First-principles data

Crystal, Symmetry, System, Theory, Remark, Result
FePd2Cu, P4/mmm, "(110) surface, 7.7 Å film", GGA-PBEsol, -, γ_surf 1.97 J m⁻²
Ca2Zn6Si3, P31m, -, r²SCAN, -, DOS within ~0.4 eV of EF 0.210 states/eV per atom
Bi3GaS3Te2Se, Pm, -, LDA, doubtful: it includes the strain energy of another functional's geometry, alloy formation enthalpy from the Pm parent compounds Bi3GaS3Te3 and Bi3GaS3Se3 -0.678 meV atom⁻¹
BaZn2Si2, I4/mmm, "neutral O interstitial, 25-atom cell", r²SCAN, -, largest displacement magnitude among host-lattice atoms 0.463 Å
tetragonal Zr2Pd9Cu intermetallic, #123, "neutral vacancy on the Pd sublattice (V(Pd)) (site 4 of 4), 24 atoms per supercell, pure elements as reference", LDA, doubtful: it includes the strain energy of another functional's geometry, formation enthalpy 2.26 eV
orthorhombic CoNi5Si6 (cobalt nickel silicide), #25, "neutral vacancy on the Si sublattice (V(Si)) (site 4 of 6), 48 atoms per supercell, pure elements as reference", GGA-PBEsol, -, formation enthalpy 2.26 eV
monoclinic K2CdAsH, #11, "Ga-on-Cd substitution (Ga(Cd)), 1 out of 8", MACE-MPA-0 (machine-learned potential), -, substitution energy 0.08 eV
CoNiCu3Al5, P4mm, "Zn substituting for Al (site 5 of 5), 1 in 20", r2SCAN+rVV10, -, DOS within ~0.4 eV of EF 0.213 states/eV per atom; degree of spin polarisation around EF 7.90 %; net spin magnetization integrated over the cell 2.442 Bohr magnetons; largest atomic spin magnetic moment 0.832 Bohr magnetons